Calculated properties

compound & symmetry & case & method & remark & substitution energy E_sub [eV] \\
\hline
CrPt₆Au & P4/mmm & Ga(Au), 1 in 4 & OFR2 & doubtful: it includes the strain energy of another functional's geometry & -1.74 \\
CaZn2P2 & P-3m1 & Te substituting for P, 1 in 12 & GGA-PBEsol & - & 0.97 \\
TaIr & Pmma & Ti(Ir) (site 1 of 2), 1 in 12 & PET-OMat-S (machine-learned potential) & - & 1.38 \\
Y₂Sc₃In₂N₇ & R3m & Hf(Sc) (site 3 of 3), 1 in 9 & PET-MAD-S 1.6 (machine-learned potential) & - & -0.30 \\
ZnGePAs & I2₁2₁2₁ & Sn(Ge), 1 in 8 & LDA & doubtful: it includes the strain energy of another functional's geometry & 0.13 \\
TaNbNi₂Al₄ & Cm & Zr(Ta), 1 in 4 & SevenNet-l3i5 (machine-learned potential) & - & -0.29 \\
TaSi₂ & P3₁12 & Ti(Ta), 1 in 9 & GGA-PBEsol & - & -0.43 \\
XA-type Fe₂CoSi & - & Ni(Co), 1 in 8 & LDA & doubtful: it includes the strain energy of another functional's geometry & 0.37 \\
BiAlF6 & R-3 & Sn substituting for Bi, 1 in 4 & HSE & - & 1.05 \\
K₂Na₂O₄Th & C2/m & Rb on the K site, 1 in 6 & r²SCAN+D4 & - & 0.15 \\
In₃Te₄ & P4̄3m & Pb(In), 1 in 12 & GGA-PBEsol & - & -0.04 \\
In₃Ga₃SeTe₅ & Cm & Al(Ga) (site 2 of 3), 1 in 9 & rVV10 & - & -0.24 \\
CoNiCuAl₃ & P4mm & Au(Ni), 1 in 4 & HSE & doubtful & 0.96 \\
Cu₅Sb & C2/m & Bi(Sb), 1 in 6 & HSE & doubtful: it includes the strain energy of another functional's geometry & 0.69 \\
pyrite-type GeN2 & Pa-3 & Sn substituting for Ge, 1 in 8 & LAK & doubtful: it includes the strain energy of another functional's geometry & 0.80 \\
Sn₂GeSi & I2₁2₁2₁ & Bi(Sn) (next to 2 Ge and 2 Sn), 1 in 16 & GGA-PBEsol & doubtful & 0.53 \\
Zr₂Nb₃Fe & R3̄m & Co(Fe), 1 in 4 & mBEEF & doubtful: it includes the strain energy of another functional's geometry & -0.26 \\
NiCuAl₂ & Fm3̄m & Fe(Al), 1 in 16 & MACE-MPA-0 (machine-learned potential) & - & 0.86 \\
rhombohedral BaBiO3 & R-3 & Na substituting for Ba, 1 in 6 & PET-OMAD-S (machine-learned potential) & - & 3.51 \\
ScMn6Ge6 & P6/mmm & Sb substituting for Ge (site 3 of 3), 1 in 18 & r²SCAN & - & 0.10 \\
Pt₃Al & I4/mcm & Au(Pt) (site 1 of 2), 1 in 24 & GGA-PBEsol & - & 0.52 \\
YTa3N6 & P21/m & P substituting for N (site 6 of 6), 1 in 24 & LDA & doubtful: it includes the strain energy of another functional's geometry & 4.04 \\
In6N2P3Sb & Pm & S substituting for P (site 2 of 3), 1 in 6 & r²SCAN & - & -0.74 \\
TiNbW₂N₄ & Amm2 & C(N) (next to 2 Nb, 1 Ti and 3 W), 1 in 12 & r²SCAN & - & 0.33 \\
Nb₃In & Pm3̄n & W(In), 1 in 8 & LDA & doubtful: it includes the strain energy of another functional's geometry & -0.53 \\
NbAu2 & P6/mmm & Sb substituting for Au, 1 in 18 & MACE-MPA-0 (machine-learned potential) & - & 0.76 \\
Rh5PtAl6 & C2/m & Ga substituting for Al (next to 6 Al, 1 Pt and 7 Rh), 1 in 18 & GGA-PBEsol & - & 0.76 \\
La₂YLuO₆ & P2₁/c & Hf(Lu), 1 in 4 & r²SCAN+rVV10 & - & 1.87 \\
K3HWOS4 & Pmn21 & Se substituting for S (site 2 of 3), 1 in 16 & AM05 & doubtful: it includes the strain energy of another functional's geometry & 0.26 \\
zircon (ZrSiO₄) & - & Li(Si), 1 in 6 & r²SCAN & - & 10.82 \\
Ta₅Nb₃C₂N₂ & P3m1 & Sb(Nb) (site 1 of 3), 1 in 12 & SevenNet-0 (machine-learned potential) & - & 2.52 \\
high-pressure clinoenstatite (MgSiO₃) & - & Ge(Si), 1 in 12 & LAK & doubtful: it includes the strain energy of another functional's geometry & 3.41 \\